At the RPBE//rev-vdW-DF2 level, ring-closed C(C(CH2)2)CH(O)CHC(CH)CHCH adsorbed on ruthenium (0001) (remark: the same calculation in rev-vdW-DF2 missed its lab check) shows a formation energy referenced to gas-phase CH4, H2O and H2 of 12.63 eV.

According to r2SCAN meta-GGA, H_i in the interfacial region of SiO2 on Si(110) (0.0 Å into the Si from interface 2, bonded to 1 O at charge +1, bonded to 1 Si at charge -1, Fermi level at the VBM of Si, against H2 molecules) (remark: one site in one model; not checked against measurements) has a formation energy of the -1 charge state of 1.74 eV.

At the r2SCAN meta-GGA level, an interstitial N2 molecule in a-InGaO with In:Ga = 1:1 (at a site beside a void where it rests at charge 0 as an N2 molecule, with N bonded to In at 2.44 Å, and N bonded to In at 2.47 Å, Fermi level at the conduction band minimum, against N2 gas) (remark: a learned potential made the glass; not checked against measurements; without dispersion; one site in one model; includes a lasting rearrangement of the glass) shows an energy required to form the defect in charge state 0 of 1.85 eV.

At the r²SCAN+rVV10//rev-vdW-DF2 level, the Ir(CH2CHCH)(CO)3/Ir(111) adsorption system (remark: the same calculation in rev-vdW-DF2 missed its lab check; some starts fell apart, so it may be short-lived) shows a formation energy referenced to solid Ir and gas-phase CH4, H2O and H2 of 6.92 eV.